{"compound": "ordered In0.5Ga0.5Sb", "space_group": "Cm", "method": "GGA-PBE", "D(E) averaged from about 0.2 eV below to about 0.2 eV above E_F [states/eV per atom]": 0.414}
{"compound": "NbP (niobium monophosphide)", "space_group": "Fm-3m", "method": "GGA-PBE", "D(E) averaged from about 0.2 eV below to about 0.2 eV above E_F [states/eV per atom]": 0.734}
{"compound": "B2 nickel monoaluminide", "space_group": "Pm-3m", "system": "at p = 8 GPa", "method": "r²SCAN", "D(E) averaged from about 0.2 eV below to about 0.2 eV above E_F [states/eV per atom]": 0.381, "average band velocity magnitude at E_F [10⁵ m/s]": 7.800, "temperature of fusion (T_fus) [K]": 2395, "experiment": "NiAl (B2, Pm-3m) at ambient pressure: melting point = 1682 °C (DTA)"}
{"compound": "VMoZn6", "space_group": "P4/mmm", "system": "+2.4% biaxial (100) strain at constant perpendicular cell length", "method": "GGA-PBEsol", "D(E) averaged from about 0.2 eV below to about 0.2 eV above E_F [states/eV per atom]": 0.329, "total energy per atom referenced to zero strain [meV atom⁻¹]": 12.00, "average in-plane normal stress (+ tensile, − compressive) [GPa]": 7.133}
{"compound": "hcp Ru", "space_group": "P63/mmc", "method": "r²SCAN", "D(E) averaged from about 0.2 eV below to about 0.2 eV above E_F [states/eV per atom]": 0.786, "average band velocity magnitude at E_F [10⁵ m/s]": 6.683, "temperature of fusion (T_fus) [K]": 2471, "experiment": "melting point = 2334 °C (hexagonal)"}
{"compound": "Si2CGe", "space_group": "P3m1", "system": "+1% isotropic strain within the (10-10) plane", "method": "GFN1-xTB (tight binding)", "D(E) averaged from about 0.2 eV below to about 0.2 eV above E_F [states/eV per atom]": 0.057, "total energy per atom referenced to zero strain [meV atom⁻¹]": 2.495, "average in-plane normal stress (+ tensile, − compressive) [GPa]": 2.380}
{"compound": "SrAu5", "space_group": "P6/mmm", "method": "r²SCAN", "remark": "doubtful", "D(E) averaged from about 0.2 eV below to about 0.2 eV above E_F [states/eV per atom]": 0.380}
{"compound": "FeCoGeSi", "space_group": "P2_1", "method": "GGA-PBEsol", "remark": "doubtful", "D(E) averaged from about 0.2 eV below to about 0.2 eV above E_F [states/eV per atom]": 0.422, "spin polarization near the Fermi level [%]": -53.90}
{"compound": "Hg2Ga2Se3Te", "space_group": "P3m1", "method": "PBE+D3(BJ)", "D(E) averaged from about 0.2 eV below to about 0.2 eV above E_F [states/eV per atom]": 0.522}
{"compound": "TiMoC", "space_group": "R3m", "method": "LDA", "D(E) averaged from about 0.2 eV below to about 0.2 eV above E_F [states/eV per atom]": 0.745, "average band velocity magnitude at E_F [10⁵ m/s]": 2.554}
{"compound": "Pt2ZnCoO4", "space_group": "P2/m", "method": "rev-vdW-DF2", "D(E) averaged from about 0.2 eV below to about 0.2 eV above E_F [states/eV per atom]": 0.583}
{"compound": "hcp metallic silver", "space_group": "P6_3/mmc", "method": "rSCAN", "D(E) averaged from about 0.2 eV below to about 0.2 eV above E_F [states/eV per atom]": 0.266, "average band velocity magnitude at E_F [10⁵ m/s]": 14.19}
{"compound": "HfAu2", "space_group": "I4/mmm", "method": "revPBE", "D(E) averaged from about 0.2 eV below to about 0.2 eV above E_F [states/eV per atom]": 0.476, "average band velocity magnitude at E_F [10⁵ m/s]": 2.932}
{"compound": "rutile niobium(IV) oxide", "method": "r²SCAN", "D(E) averaged from about 0.2 eV below to about 0.2 eV above E_F [states/eV per atom]": 0.465}
{"compound": "CuZnSe2", "space_group": "R3m", "system": "+2% biaxial strain in the (0001) plane", "method": "PW91", "D(E) averaged from about 0.2 eV below to about 0.2 eV above E_F [states/eV per atom]": 0.531, "average band velocity magnitude at E_F [10⁵ m/s]": 4.251}
{"compound": "NiSbTe4", "space_group": "P2/m", "system": "-0.8% isotropic strain within the (010) plane", "method": "PBE+D3(BJ)", "D(E) averaged from about 0.2 eV below to about 0.2 eV above E_F [states/eV per atom]": 0.596, "total energy per atom referenced to zero strain [meV atom⁻¹]": 1.174, "average in-plane normal stress (+ tensile, − compressive) [GPa]": -0.897}
{"compound": "Ag2NiSn", "space_group": "Pm", "method": "GGA-PBEsol", "D(E) averaged from about 0.2 eV below to about 0.2 eV above E_F [states/eV per atom]": 0.403}
{"compound": "La5N4Sb", "space_group": "C2/m", "system": "-1.5% isotropic strain within the (010) plane", "method": "vdW-DF-cx", "D(E) averaged from about 0.2 eV below to about 0.2 eV above E_F [states/eV per atom]": 0.178}
{"compound": "Zr2HfCN2", "space_group": "P3m1", "method": "WC", "D(E) averaged from about 0.2 eV below to about 0.2 eV above E_F [states/eV per atom]": 0.285}
{"compound": "ordered Ti0.75Zr0.25Si", "space_group": "Pmmm", "system": "+0.8% isotropic strain within the (010) plane", "method": "GGA-PBEsol", "D(E) averaged from about 0.2 eV below to about 0.2 eV above E_F [states/eV per atom]": 0.553, "total energy per atom referenced to zero strain [meV atom⁻¹]": 1.145, "average in-plane normal stress (+ tensile, − compressive) [GPa]": 1.645}
{"compound": "Mn3Rh3Sn2", "space_group": "P4mm", "method": "GGA-PBE", "D(E) averaged from about 0.2 eV below to about 0.2 eV above E_F [states/eV per atom]": 0.945, "spin polarization near the Fermi level [%]": -5.25, "largest local magnetic moment (spin contribution) [Bohr magnetons]": 3.333}
{"compound": "PbPtCo2O4", "space_group": "P2/m", "method": "RPBE", "D(E) averaged from about 0.2 eV below to about 0.2 eV above E_F [states/eV per atom]": 0.245}
{"compound": "NaSn3", "space_group": "Pm-3m", "system": "-1.2% strain applied along the [001] axis", "method": "r²SCAN", "D(E) averaged from about 0.2 eV below to about 0.2 eV above E_F [states/eV per atom]": 0.425, "total energy per atom referenced to zero strain [meV atom⁻¹]": 0.454, "axial stress under uniaxial loading (tensile positive) [GPa]": -0.526}
{"compound": "ZrMoN2", "space_group": "R-3m", "method": "r²SCAN", "D(E) averaged from about 0.2 eV below to about 0.2 eV above E_F [states/eV per atom]": 0.511, "average band velocity magnitude at E_F [10⁵ m/s]": 4.873}